Computed values

perovskite NaSbO$_3$
functional: r2SCAN
hole polaron level depth (ε$_{pol}$ − E$_{VBM}$): 1.45 eV
E$_{ST}$(h⁺): 0.49 eV
depth of the self-trapped hole level on O: 1.45 eV